- NaCd2InSe4 (I-42m, No. 121), in the AgCd2InSe4 lattice: HSE06 calculated band gap 2.06 eV
- Ga3Al4P6As (R3m): AK13 calculated band gap 2.35 eV
- Pd6In (R-3, No. 148), in the Au6In lattice: r²SCAN electronic density of states near the Fermi level (within about 0.2 eV) 0.992 states/eV per atom
- Mg2Pt2Ga3 (C2/m): mBEEF electronic density of states near the Fermi level (within about 0.2 eV) 0.248 states/eV per atom